Task: estimate the r2SCAN+rVV10 result for wurtzite GaN co-doped with Li (4.17% of cation sites) and Ti (8.33% of cation sites) (stress-free, one quasi-random Ga42Ti4Li2N48 cell).
Answer: V/N_cation 22.76 Å³, c/a ratio 1.622 and mean internal coordinate u 0.3775

Task: estimate the r2SCAN+rVV10 result for polar orthorhombic (Pca21) Hf0.5Zr0.5O2 with Y on 6.25% of the cation sites and compensating vacancies on 1.56% of the O sites ((001) film at 0% biaxial strain, one quasi-random Hf15Zr15Y2O63 cell).
Answer: V/N_cation 33.86 Å³, d_polar, anion average, referenced to fluorite sites 0.271 Å and (σxx + σyy)/2 with z along the plane normal, tensile positive 0.0 GPa

Task: estimate the r2SCAN+rVV10 result for layered hexagonal (held flat) AlN with Gd on 33.3% of the cation sites (clamped to the wurtzite phase's (0001) plane at -2% biaxial strain, one quasi-random Al32Gd16N48 cell).
Answer: V/N_cation 25.21 Å³, c/a ratio 1.646 and (σxx + σyy)/2 with z along the plane normal, tensile positive -19.6 GPa

Task: estimate the r2SCAN+rVV10 result for wurtzite GaN alloyed with La at 16.7% of the cation sites ((0001) film at 0% biaxial strain, one quasi-random Ga40La8N48 cell).
Answer: V/N_cation 25.33 Å³, c/a ratio 1.609, mean internal coordinate u 0.3801 and (σxx + σyy)/2 with z along the plane normal, tensile positive 0.0 GPa

Q: What does r2SCAN+rVV10 give for Ce-doped t-HfO2 (P42/nmc, 6.25% Ce on cation sites) (clamped to the polar phase's (111) plane at -2% biaxial strain, in its own lowest orientation, one quasi-random Hf30Ce2O64 cell) (remark: the tetragonal cell is distorted, and is tetragonal only on average)?
A: The V/N_cation is 34.48 Å³ and the (σxx + σyy)/2 with z along the plane normal, tensile positive is 2.8 GPa.

Q: What does r2SCAN+rVV10 give for t-phase HfO2 (P42/nmc) with 3.12% Mg (cation-site basis) and 1.56% compensating O vacancies (O-site basis) (clamped to the polar phase's (111) plane at -1% biaxial strain, in its own lowest orientation, one quasi-random Hf31MgO63 cell) (remark: the tetragonal cell is distorted, and is tetragonal only on average)?
A: The V/N_cation is 32.91 Å³ and the (σxx + σyy)/2 with z along the plane normal, tensile positive is -0.7 GPa.

Task: estimate the r2SCAN+rVV10 result for wurtzite ZnO alloyed with Mg at 33.3% of the cation sites ((0001) film at -2% biaxial strain, one quasi-random Zn32Mg16O48 cell, lowest unconstrained path found for polarization reversal in 48 formula units).
Answer: volume per cation at the transition state 23.48 Å³, saddle-point c/a ratio 1.696 and calculated energy gap (at the transition state) 2.0 eV

Q: What does r2SCAN+rVV10 give for polar orthorhombic (Pca21) HfO2 with Ti on 6.25% of the cation sites ((111) film at +1% biaxial strain, one quasi-random Hf30Ti2O64 cell)?
A: The V/N_cation is 33.21 Å³, the d_polar, anion average, referenced to fluorite sites is 0.269 Å and the (σxx + σyy)/2 with z along the plane normal, tensile positive is 3.2 GPa.

Q: What does r2SCAN+rVV10 give for t-phase ZrO2 (P42/nmc) with 6.25% Al (cation-site basis) and 1.56% compensating O vacancies (O-site basis) (clamped to the polar phase's (111) plane at 0% biaxial strain, in its own lowest orientation, one quasi-random Zr30Al2O63 cell)?
A: The V/N_cation is 33.54 Å³ and the (σxx + σyy)/2 with z along the plane normal, tensile positive is 1.7 GPa.

Q: What does r2SCAN+rVV10 give for wurtzite AlN alloyed with La at 4.17% of the cation sites (stress-free, one quasi-random Al46La2N48 cell, lowest unconstrained path found for polarization reversal in 48 formula units)?
A: The volume per cation at the transition state is 21.95 Å³, the saddle-point c/a ratio is 1.632 and the calculated energy gap (at the transition state) is 3.8 eV.

Q: What does r2SCAN+rVV10 give for wurtzite-type Al0.75Sc0.25N substituted with zinc on 12.5% of the cation sites and compensating nitrogen vacancies on 4.17% of the nitrogen sites (stress-free, one quasi-random Al30Sc12Zn6N46 cell, lowest unconstrained path found for polarization reversal in 48 formula units)?
A: The volume per cation at the transition state is 23.14 Å³, the saddle-point c/a ratio is 1.517 and the calculated energy gap (at the transition state) is 1.5 eV.

Task: estimate the r2SCAN+rVV10 result for aluminum and tantalum co-doped o-HfO2 (Pbcn), dopant contents 3.12% Al and 3.12% Ta of cation sites (stress-free, one quasi-random Hf30AlTaO64 cell).
Answer: V/N_cation 36.01 Å³

Task: estimate the r2SCAN+rVV10 result for oxygen-deficient ferroelectric o-phase Hf0.25Zr0.75O2 (Pca2_1), uncompensated, O-site vacancy fraction 6.25% (stress-free, one quasi-random Zr24Hf8O60 cell, uniform polarization reversal with oxygen crossing the cation planes, through Pbcm).
Answer: volume per cation at the transition state 32.27 Å³ and calculated energy gap (at the transition state) 1.5 eV

Q: What does r2SCAN+rVV10 give for orthorhombic Hf0.25Zr0.75O2 (space group Pbca, antipolar) (stress-free, one quasi-random Zr24Hf8O64 cell)?
A: The V/N_cation is 33.45 Å³.

Task: estimate the r2SCAN+rVV10 result for non-polar orthorhombic (Pbcn) Hf0.5Zr0.5O2 with Si on 3.12% of the cation sites (stress-free, one quasi-random Zr16Hf15SiO64 cell).
Answer: V/N_cation 35.99 Å³

Q: What does r2SCAN+rVV10 give for wurtzite GaN co-doped with Zn (16.7% of cation sites) and Zr (16.7% of cation sites) ((0001) film at +2% biaxial strain, one quasi-random Ga32Zn8Zr8N48 cell)?
A: The V/N_cation is 24.62 Å³, the c/a ratio is 1.537, the mean internal coordinate u is 0.3907 and the (σxx + σyy)/2 with z along the plane normal, tensile positive is 6.2 GPa.

Q: What does r2SCAN+rVV10 give for polar orthorhombic (Pca21) HfO2 ((001) film at -2% biaxial strain)?
A: The V/N_cation is 32.21 Å³, the d_polar, anion average, referenced to fluorite sites is 0.301 Å and the (σxx + σyy)/2 with z along the plane normal, tensile positive is -10.7 GPa.

Q: What does r2SCAN+rVV10 give for the polar Pca2₁ phase of ZrO2 with 12.5 cat.% Ga and F on 6.25% of anion sites (stress-free, one quasi-random Zr28Ga4O60F4 cell, uniform polarization reversal with oxygen crossing the cation planes, through Pbcm)?
A: The volume per cation at the transition state is 32.78 Å³ and the calculated energy gap (at the transition state) is 4.2 eV.

Task: estimate the r2SCAN+rVV10 result for the layered hexagonal polymorph of Al0.75Sc0.25N (kept unbuckled) with beryllium on 6.25% of the metal sites and 2.08% of the nitrogen sites vacant for charge balance (stress-free, one quasi-random Al33Sc12Be3N47 cell).
Answer: V/N_cation 21.06 Å³ and c/a ratio 1.249

Task: estimate the r2SCAN+rVV10 result for polar orthorhombic (Pca21) HfO2 with Ca on 3.12% of the cation sites and compensating vacancies on 1.56% of the O sites ((001) film at -2% biaxial strain, one quasi-random Hf31CaO63 cell, uniform polarization reversal with oxygen crossing the cation planes, through Pbcm).
Answer: volume per cation at the transition state 32.16 Å³ and calculated energy gap (at the transition state) 3.7 eV

Task: estimate the r2SCAN+rVV10 result for B-doped polar orthorhombic HfO2 (Pca2₁) with B on 12.5% of cation sites and charge-compensating vacancies on 3.12% of O sites (stress-free, one quasi-random Hf28B4O62 cell, lowest unconstrained path found for polarization reversal in 32 formula units) (remark: the saddle is unconfirmed).
Answer: volume per cation at the transition state 33.03 Å³ and calculated energy gap (at the transition state) 4.5 eV

Q: What does r2SCAN+rVV10 give for orthorhombic HfO2 (Pbcn, nonpolar) with cation substitution levels of 3.12% La and 3.12% Gd and a compensating O-site vacancy fraction of 1.56% (stress-free, one quasi-random Hf30LaGdO63 cell)?
A: The V/N_cation is 36.58 Å³.

Task: estimate the r2SCAN+rVV10 result for cation-codoped polar orthorhombic ZrO2 containing Gd (3.12% of cation sites) and Nb (3.12% of cation sites) (stress-free, one quasi-random Zr30GdNbO64 cell, uniform polarization reversal with oxygen crossing the cation planes, through Pbcm) (remark: 4f levels left out).
Answer: volume per cation at the transition state 33.18 Å³ and calculated energy gap (at the transition state) 3.8 eV

Q: What does r2SCAN+rVV10 give for wurtzite Al0.67Sc0.33N co-doped with 2.08% C and 2.08% O on the anion sublattice (stress-free, one quasi-random Al32Sc16CN46O cell)?
A: The V/N_cation is 23.03 Å³, the c/a ratio is 1.524 and the mean internal coordinate u is 0.3970.